- monoclinic HfO2 in P2_1/c, No. 14, substitutional Cr on the Hf site, charge +1, spin 1/2, about C1 symmetry, nucleus: O with 1 Cr at 2.07 Å and 3 Hf at 2.17 to 2.29 Å, 2.07 Å from the atom with the most spin: r²SCAN on HSE06 geometries ¹⁷O nuclear quadrupole coupling e²Qq/h -2.70 MHz, net spin within the atom's Voronoi cell 0.002 electrons
- B2 MgAg in Pm-3m: TASK (remark: not checked against measurements) ballistic conductance per unit area across the (001) plane 0.770 ×10¹⁵ S/m², ballistic conductance per unit area across the (110) plane 0.786 ×10¹⁵ S/m², ballistic conductance per unit area across the (111) plane 0.835 ×10¹⁵ S/m², ballistic conductance per area, mean over all planes 0.797 ×10¹⁵ S/m²